Simulation summary

NiAl (nickel monoaluminide) (Pm-3m), sheared along [001] on (110) with all other stress components relaxed to a constant 2 GPa hydrostatic tension, stress and strain in excess of their hydrostatic values / r²SCAN (remark: past the first instability in r2SCAN) / distance between the Ni-Al neighbours that the load stretches most (at 21% shear strain): 2.818 Å / distance between the Ni-Al neighbours that the load stretches most (at 24.5% shear strain): 2.882 Å / distance between the Ni-Al neighbours that the load stretches most (at 28% shear strain): 2.948 Å / distance between the Ni-Al neighbours that the load stretches most (at 31.5% shear strain): 3.013 Å